DFT results

According to PBEsol, Ba3Fe3Si2TaO14 in P321 (spins up-up-down) has an average nearest-neighbor distance of 1.870 angstrom.
At the PBEsol level, GaCo2Sc in Cmcm (with the lattice vectors of ScPt2Ga) shows an average nearest-neighbor distance of 2.576 angstrom and an avg. NN distance at the Co site (9 neighbors) of 2.786 angstrom.
At the r2SCAN level, CaRb2Br2I2 in I4/mmm (with the lattice vectors of Rb2CaCl2I2) shows an average nearest-neighbor distance of 3.081 angstrom and an avg. NN distance at the Br site (2 neighbors) of 2.692 angstrom.
At the PBEsol level, Fe2ZrB4 in Immm (with the lattice vectors of TaFe2B4) shows an average nearest-neighbor distance of 1.910 angstrom and an avg. NN distance at the Zr site (12 neighbors) of 2.412 angstrom.
At the HSE06+D3 level, O1-NiO2 in P-3m1 (+1.6% uniaxial deformation along [1-100], cell otherwise fixed) shows an average nearest-neighbor distance of 1.850 angstrom, a minimum first-shell coordination distance d_min of Ni of 1.850 angstrom and a longest Ni–neighbour distance in the first coordination sphere of 1.859 angstrom.
According to r2SCAN, AlB2 in P6/mmm (+3.6% shear strain between [11-20] and [1-100]) has an average nearest-neighbor distance of 1.924 angstrom, a minimum first-shell coordination distance d_min of Al of 2.357 angstrom and a longest Al–neighbour distance in the first coordination sphere of 2.400 angstrom.
At the r2SCAN level, Ag6SeO6 in R-3 (+2% biaxial strain parallel to (11-20), zero out-of-plane strain) shows an average nearest-neighbor distance of 2.001 angstrom, a minimum first-shell coordination distance d_min of O of 1.846 angstrom and a longest O–neighbour distance in the first coordination sphere of 1.846 angstrom.
At the r2SCAN level, Pb5Ge4Si7 in Pm (+5.4% shear strain between [010] and [001]) shows an average nearest-neighbor distance of 2.501 angstrom, a minimum first-shell coordination distance d_min of Pb of 2.588 angstrom and a longest Pb–neighbour distance in the first coordination sphere of 3.517 angstrom.
According to r2SCAN, InCu4La in Cmmm (with the lattice vectors of LaPd4In) has an average nearest-neighbor distance of 2.750 angstrom and a Cu-site bond distance averaged over the first neighbor shell of 2.873 angstrom.
According to r2SCAN, AlPt2 in Pnma (+2.4% biaxial strain parallel to (010), zero out-of-plane strain) has an average nearest-neighbor distance of 2.579 angstrom, a minimum first-shell coordination distance d_min of Al of 2.574 angstrom and a longest Al–neighbour distance in the first coordination sphere of 2.979 angstrom.
According to r2SCAN+D3(BJ), Nb2Te9 in C2/c (with the lattice vectors of V2Te9) has an average nearest-neighbor distance of 2.767 angstrom and an avg. NN distance at the Nb site (9 neighbors) of 2.881 angstrom.
At the PBEsol level, AlGeTe3 in P21/m (with the lattice vectors of InGeTe3) shows an average nearest-neighbor distance of 2.721 angstrom and an avg. NN distance at the Al site (4 neighbors) of 2.688 angstrom.
At the r2SCAN level, Rh3IrCaSr in R3m (+3% biaxial strain parallel to (11-20), zero out-of-plane strain) shows an average nearest-neighbor distance of 2.865 angstrom, a minimum first-shell coordination distance d_min of Ca of 3.177 angstrom and a longest Ca–neighbour distance in the first coordination sphere of 3.389 angstrom.
At the PBEsol level, Co6NbV in P-6m2 (with the lattice vectors of VCrCo6) shows an average nearest-neighbor distance of 2.382 angstrom and an avg. NN distance at the Nb site (12 neighbors) of 2.458 angstrom.
At the r2SCAN level, RbCsO2 in C2/c (with the lattice vectors of CsKO2) shows an average nearest-neighbor distance of 2.129 angstrom and an avg. NN distance at the Rb site (4 neighbors) of 2.726 angstrom.
According to r2SCAN, Al4GaIr5 in P4/mmm (shear strain of +1.5% between the [110] and [001] directions) has an average nearest-neighbor distance of 2.579 angstrom, a minimum first-shell coordination distance d_min of Ir of 2.577 angstrom and a longest Ir–neighbour distance in the first coordination sphere of 2.637 angstrom.
According to PBEsol, RhNiF6 in R-3 (with the lattice vectors of GeRhF6) has an average nearest-neighbor distance of 1.945 angstrom and an avg. NN distance at the Ni site (6 neighbors) of 1.956 angstrom.
At the r2SCAN level, 1T-PdSe2 in P-3m1 (+2.4% uniaxial strain along [0001], other dimensions held) shows an average nearest-neighbor distance of 2.529 angstrom, a minimum first-shell coordination distance d_min of Se of 2.529 angstrom and a longest Se–neighbour distance in the first coordination sphere of 2.529 angstrom.
At the r2SCAN level, PdCaBN in P4/nmm (+3% biaxial strain parallel to (110), zero out-of-plane strain) shows an average nearest-neighbor distance of 1.888 angstrom, a minimum first-shell coordination distance d_min of B of 1.370 angstrom and a longest B–neighbour distance in the first coordination sphere of 1.370 angstrom.
According to r2SCAN, NiCN2 in P63/mmc (on the lattice of PbCN2) has an average nearest-neighbor distance of 1.598 angstrom and an avg. NN distance at the Ni site (6 neighbors) of 2.635 angstrom.
According to r2SCAN, Hf2S in P63/mmc (-2.4% uniaxial deformation along [1-100], cell otherwise fixed) has an average nearest-neighbor distance of 2.604 angstrom, a minimum first-shell coordination distance d_min of S of 2.604 angstrom and a longest S–neighbour distance in the first coordination sphere of 2.615 angstrom.
At the HSE06 level, a 2D sheet of In2Si2P3Br3 (with the lattice vectors of Al2Si2P3Br3) shows an average nearest-neighbor distance of 2.243 angstrom, a height difference Δz between the highest and lowest atoms of 4.130 angstrom and an avg. NN distance at the In site (3 neighbors) of 2.425 angstrom.
At the PBEsol level, Ti3FePdNi3 in P4mm (on the lattice of Mn3FePdNi3) shows an average nearest-neighbor distance of 2.491 angstrom and an avg. NN distance at the Ti site (12 neighbors) of 2.609 angstrom.
At the HSE06 level, AlCdAgTe3 in Cm (+1.6% biaxial strain parallel to (001), zero out-of-plane strain) shows an average nearest-neighbor distance of 2.700 angstrom, a minimum first-shell coordination distance d_min of Cd of 2.842 angstrom and a longest Cd–neighbour distance in the first coordination sphere of 2.907 angstrom.